Calculated properties

With r2SCAN, we obtain for O-site vacancy in the amorphous phase of InGaZnO₄ (168-atom sample no. 1) (remark: a learned potential made the glass; not checked against measurements) a migration energy for long-range transport measured from the global-minimum site, charge state +2 of 1.54 eV.